amorphous Ta89Hf11 oxide was studied in r²SCAN+rVV10 (remark: a learned potential made the glass), where its site-averaged Hf Born charge equals 5.26 e, its site-averaged O Born charge equals -2.47 e and its site-averaged Ta Born charge equals 6.14 e. amorphous 43.9B2O3·40.3SiO2·15.8ZrO2 was studied in r²SCAN with HSE06's shift (remark: a learned potential made the glass), where its calculated E_Tauc equals 6.119 eV and its index of refraction (n) for 633 nm light equals 1.546. a-Hf0.65Ba0.35O0.986N0.443 was studied in r²SCAN+rVV10 (remark: a learned potential made the glass; this method failed its lab check; its conductivities tend to be low), where its vibrational thermal conductivity at 600 K in the Allen–Feldman model equals 0.642 W m-1 K-1. Within r²SCAN+rVV10, a-(SiO2)0.864(La2O3)0.136 (remark: a learned potential made the glass) is found to have a harmonic specific heat at 500 K of 0.692 J/(g K) and a harmonic specific heat at 600 K of 0.731 J/(g K).